Calculated properties

DFT (PBEsol) gives InMn2AgTe4 in I-42m (ε_biax = -1.5% in the (001) plane) (remark: without LO-TO splitting) a highest phonon wavenumber at q = 0 (without LO–TO splitting) of 203 cm-1.
HISS predicts that InScCu4 in F-43m (remark: without LO-TO splitting) has a highest phonon wavenumber at q = 0 (without LO–TO splitting) of 298 cm-1.
PET-OMAD-S (machine-learned potential) predicts that W4SiC2P in P-6m2 (remark: without LO-TO splitting) has a highest phonon wavenumber at q = 0 (without LO–TO splitting) of 620 cm-1.
r2SCAN meta-GGA gives RhTi2 in Fd-3m (remark: without LO-TO splitting) a highest phonon wavenumber at q = 0 (without LO–TO splitting) of 452 cm-1.
r2SCAN meta-GGA gives PbCa3S4 in P4/mmm (remark: without LO-TO splitting) a highest phonon wavenumber at q = 0 (without LO–TO splitting) of 282 cm-1.
DFT (PBEsol) gives Be2Na2PAs in P-6m2 (remark: without LO-TO splitting) a highest phonon wavenumber at q = 0 (without LO–TO splitting) of 627 cm-1.
PET-OMAD-S+D3(BJ) (machine-learned potential) predicts that iodine trichloride in P-1 (external pressure of 6 GPa) (remark: without LO-TO splitting) has a highest phonon wavenumber at q = 0 (without LO–TO splitting) of 374 cm-1.
DFT (PBEsol) predicts that Ag2Rh5 in I4/mmm (remark: without LO-TO splitting) has a highest phonon wavenumber at q = 0 (without LO–TO splitting) of 239 cm-1.
SevenNet-l3i5 (machine-learned potential) gives Sr2RuGaN in P4/mmm (remark: without LO-TO splitting) a highest phonon wavenumber at q = 0 (without LO–TO splitting) of 259 cm-1.
GFN1-xTB (tight binding) gives Al4P2AsSb in P3m1 (remark: without LO-TO splitting) a highest phonon wavenumber at q = 0 (without LO–TO splitting) of 452 cm-1.
HSE06 hybrid DFT predicts that iron diboride in Pmmn (remark: without LO-TO splitting) has a highest phonon wavenumber at q = 0 (without LO–TO splitting) of 888 cm-1.
DFT (PBEsol) gives cesium hexafluoroosmate(V) in R-3 (+3% [1-100] uniaxial strain) (remark: without LO-TO splitting) a highest phonon wavenumber at q = 0 (without LO–TO splitting) of 661 cm-1.